Simulation summary

We ran r²SCAN on PBEsol geometries on randomly distributed Sc vacancies in scandium monosilicide [Cmcm] (6.2 defects per 100 lattice sites, i.e. 12% of the Sc sublattice) and found that its g(EF), electronic density of states per atom at the Fermi level is 0.48 states/(eV atom). We ran LDA on PBEsol geometries on antisite disorder in AuAl [P21/m] (long-range order parameter 0.00, where 1 is ordered and 0 random) (remark: the perfect host distorts too; the lattice partly rebuilt itself on relaxing; a cell changed shape, which a film might not allow; not fully relaxed) and found that its g(EF), electronic density of states per atom at the Fermi level is 0.29 states/(eV atom) and its excess energy per atom over the defect-free crystal is 0.156 eV per atom. When an unsupported 0.4-nm-thick nanosheet with (111) faces, made of cobalt [Fm3̄m] (2 ML thick) is calculated with RPBE on rescaled PBEsol geometries, the g(EF), electronic density of states per atom at the Fermi level is 0.781 states/(eV atom). When randomly placed interstitial C atoms in NiAl [Pm-3m] (6.1 per 100 lattice sites, begun on the site that a learned potential chose) is calculated with r²SCAN on PBEsol geometries (remark: the interstitials may not be on their most stable site; many interstitials left their starting site), the g(EF), electronic density of states per atom at the Fermi level is 0.35 states/(eV atom). We ran r²SCAN on PBEsol geometries on O randomly substituted for N in tantalum mononitride [P6̄m2] (2.9 defects per 100 lattice sites, i.e. 6% of the N sublattice) and found that its g(EF), electronic density of states per atom at the Fermi level is 0.064 states/(eV atom). We ran DFT (PBEsol) on randomly placed Nb vacancies in NbSi2 [P6222] (5.8 per 100 lattice sites, or 17% of the Nb sites) and found that its g(EF), electronic density of states per atom at the Fermi level is 0.32 states/(eV atom). We ran DFT (PBEsol) on an unsupported 1.2-nm-thick nanosheet with (110) faces, made of cobalt aluminide [Pm3̄m] (6 ML thick) and found that its g(EF), electronic density of states per atom at the Fermi level is 0.504 states/(eV atom). When randomly placed C atoms on N sites in TiN [Fm-3m] (5.8 per 100 lattice sites, or 12% of the N sites) is calculated with DFT (PBEsol), the g(EF), electronic density of states per atom at the Fermi level is 0.38 states/(eV atom).